Simulation summary

Task: estimate the r2SCAN result for NH4BePO4 (Pna21).
Answer: average Bader charge of N -1.19 e, average Bader charge of H 0.51 e, average Bader charge of Be 1.78 e, average Bader charge of P 3.91 e and average Bader charge of O -1.63 e

Q: What does r2SCAN give for tetragonal Sr2Pd4P3 (I-4m2)?
A: The average Bader charge of Sr is 1.42 e, the average Bader charge of Pd is -0.30 e and the average Bader charge of P is -0.55 e.

Q: What does r2SCAN give for cubic Ra2ZrTiO6 (Fm-3m)?
A: The average Bader charge of Ra is 1.61 e, the average Bader charge of Zr is 2.61 e, the average Bader charge of Ti is 2.34 e and the average Bader charge of O is -1.36 e.

Q: What does r2SCAN give for La3Pd2Pt2Ge4 (Immm)?
A: The average Bader charge of La is 1.64 e, the average Bader charge of Pd is -0.61 e, the average Bader charge of Pt is -1.33 e and the average Bader charge of Ge is -0.26 e.

Q: What does r2SCAN give for Zr2Pd2GaSb (I-42d)?
A: The average Bader charge of Zr is 1.69 e, the average Bader charge of Pd is -1.38 e, the average Bader charge of Ga is -0.17 e and the average Bader charge of Sb is -0.45 e.

Q: What does r2SCAN+rVV10 give for monoclinic C4H2N4S4 (C2/c)?
A: The average Bader charge of C is 0.38 e, the average Bader charge of H is 0.19 e, the average Bader charge of N is -0.74 e and the average Bader charge of S is 0.27 e.

Task: estimate the r2SCAN+rVV10 result for orthorhombic Ba(H2Se)(SeH)2 (Pmc21).
Answer: average Bader charge of Ba 1.49 e, average Bader charge of H -0.04 e and average Bader charge of Se -0.44 e

Task: estimate the r2SCAN result for tetragonal BaNiGe3 (I4mm).
Answer: average Bader charge of Ba 1.21 e, average Bader charge of Ni -0.33 e and average Bader charge of Ge -0.29 e